[DFT (r2SCAN)] fcc Cu Σ9 (221)[1-10] symmetrical tilt grain boundary with S impurity, solute coverage of one atom per 0.77 nm² (remark: this method missed its lab check): min E_seg vs. substitutional solute in bulk Cu (E_seg < 0: segregation favored) = -0.75 eV